Calculated properties

Compound & Space group & System & Method & Remark & Result \\
\hline
hexagonal palladium tin antimonide (Pd₆SnSb₂) & P-62m & (10-10) slab, 6.4 Å thick & MS-PBEl & - & density of states within about 0.2 eV of the Fermi level 0.511 states/eV per atom \\
monoclinic Zr₄GeP₂ & P2₁/m & neutral Hᵢ, 28-atom supercell, elemental reference states & optB88-vdW & doubtful: it includes the strain energy of another functional's geometry & formation energy -0.89 eV \\
tetragonal vanadium cobalt germanide (VCo₆Ge) & P4/mmm & neutral v_V, 32-atom supercell, elemental reference states & PET-OMat-S (machine-learned potential) & - & formation energy 2.77 eV \\
ZrNi2Si2 & I4/mmm & Pb substituting for Ni, 1 in 10 & DFT (r2SCAN) & - & lattice constant a 3.788 Å; lattice constant c 9.897 Å; mean distance from the doped site to its 4 nearest neighbours 2.570 Å; change in volume per atom 4.749 % \\
monoclinic Hg₆Cd₂SeS₃Te₄ & Pm & - & DFT (r2SCAN) & - & density 7.076 g/cm³; mean distance to the nearest neighbour 2.652 Å; lattice constant a 7.689 Å; lattice constant b 4.441 Å; lattice constant c 14.76 Å; β of the conventional cell 100.1 ° \\
tetragonal NiAl₂ intermetallic & I4/mmm & (100) slab, 8.0 Å thick & DFT (PBEsol) & - & work function 4.65 eV \\
tetragonal scandium ruthenium cobalt carbide (ScRuCo₂C) & P4/mmm & - & WC & - & density of states within about 0.4 eV of the Fermi level 0.578 states/eV per atom; spin polarisation near the Fermi level -23.71 %; largest spin moment on one atom 0.511 μB \\
rhombohedral Co₄NiAl₃ intermetallic & R3m & (11-20) slab, 3.9 Å thick & DFT (r2SCAN) & doubtful & work function 4.21 eV \\
cubic Ti₂NbIn intermetallic & Fm-3m & Pb_In, sublattice concentration 1/8 & rMS-RPBEl & - & density of states within about 0.4 eV of the Fermi level 0.903 states/eV per atom \\
orthorhombic Ca₂Mg₂SiGe & Imma & - & SevenNet-0 (machine-learned potential) & - & volume 23.6 Å³/atom \\
Sc2Zr2N3 & C2/m & (001) surface, 16.3 Å film & SOGGA & - & work function 3.39 eV \\
majindeite (Mg₂Mo₃O₈) & - & - & hybrid DFT (HSE06) & doubtful: it includes the strain energy of another functional's geometry & formation energy -2.20 eV/atom \\
rhombohedral TiPt₂Al₄ intermetallic & R-3m & - & PBEsol+DMFT & - & largest lasting moment of a d shell in the paramagnet 0.602 μB; largest instantaneous moment of a d shell 1.748 μB; mass enhancement of the quasiparticles 1.373 \\
PdPt3S4 & P42/m & P substituting for S, 1 in 16 & MACE-MPA-0 (machine-learned potential) & - & substitution energy 0.07 eV \\
trigonal Na₃InCl₆(0001) surface & - & 18.5 Å thick & DFT (r2SCAN) & - & electron affinity 4.44 eV \\
orthorhombic copper(III) oxide (Cu₂O₃) & Fdd2 & Cd_Cu, sublattice concentration 1/12 & hybrid DFT (HSE06) & - & substitution energy 0.54 eV \\